{"compound": "α-cristobalite SiO2(101) with 4.9 single silanols per nm²", "system": "band of the symmetric Ru-C stretch of CH bonded to two C and Ru (one mode per cell) at the reacting site before the step O-Ru(C5H5)* + H2O + H2O → O-Ru(OH)* + CpH + H2O (earlier: RuCp2 binds at O-H and loses Cp as CpH), 1.6 nm² cell", "method": "r²SCAN+rVV10", "remark": "such values missed their lab check in r2SCAN+rVV10; less sure, as it couples to atoms that were held", "ω_harm [cm⁻¹]": 433, "harmonic frequency ω of the deuterated analog (D for H) [cm⁻¹]": 408}